First-principles data

monoclinic Sr<sub>2</sub>CdO<sub>2</sub>Cl<sub>2</sub> (C2/m) by r2SCAN => ε<sub>inf</sub> 3.27, lowest optical phonon frequency at Γ 65 cm^-1, wavenumber of the highest vibrational mode at the Brillouin zone center with TO–LO splitting 640 cm^-1
monoclinic LiSbO<sub>2</sub> (C2/c) by r2SCAN => ε<sub>inf</sub> 4.80, lowest optical phonon frequency at Γ 69 cm^-1, wavenumber of the highest vibrational mode at the Brillouin zone center with TO–LO splitting 699 cm^-1, lowest polar phonon frequency 69 cm^-1, Δn(0) 4.86
Sr4Re7O28Cl (P2) by r2SCAN => ε<sub>inf</sub> 2.38, lowest optical phonon frequency at Γ 23 cm^-1, wavenumber of the highest vibrational mode at the Brillouin zone center with TO–LO splitting 1030 cm^-1
cubic NaAsF<sub>6</sub> (sodium hexafluoroarsenate(V)) (Fm-3m) by r2SCAN => ε<sub>inf</sub> 1.70, lowest optical phonon frequency at Γ -39 cm^-1, wavenumber of the highest vibrational mode at the Brillouin zone center with TO–LO splitting 748 cm^-1
B-ditantalum pentoxide by r2SCAN => ε<sub>inf</sub> 5.14, lowest optical phonon frequency at Γ 85 cm^-1, wavenumber of the highest vibrational mode at the Brillouin zone center with TO–LO splitting 986 cm^-1; vs observed: Ta2O5 (phase not stated): electronic permittivity 4.84 (refractive index squared)
rhombohedral Cs<sub>4</sub>ZnGe<sub>3</sub>Cl<sub>12</sub> (R3m) by r2SCAN => ε<sub>inf</sub> 3.73
rock-salt copper monobromide by r2SCAN => ε<sub>inf</sub> 6.98; vs observed: CuBr (zincblende, F-43m): electronic permittivity 4.08
K2TeSe2 (Cmc21) by r2SCAN => ε<sub>inf</sub> 7.66
α-niobium oxide phosphate by r2SCAN => ε<sub>inf</sub> 3.81, lowest optical phonon frequency at Γ 69 cm^-1, wavenumber of the highest vibrational mode at the Brillouin zone center with TO–LO splitting 1227 cm^-1, average polar-mode frequency ⟨ω⟩ 335 cm^-1
orthorhombic Cs<sub>3</sub>LiAg<sub>2</sub>Te<sub>3</sub> (Pmmn) by r2SCAN => ε<sub>inf</sub> 5.42
rhombohedral LiGeBr<sub>3</sub> (R-3) by r2SCAN => ε<sub>inf</sub> 4.54
trigonal KScMo<sub>2</sub>O<sub>8</sub> (potassium scandium double molybdate) (P-3m1) by r2SCAN => ε<sub>inf</sub> 3.13, lowest optical phonon frequency at Γ 52 cm^-1, wavenumber of the highest vibrational mode at the Brillouin zone center with TO–LO splitting 986 cm^-1, average polar-mode frequency ⟨ω⟩ 138 cm^-1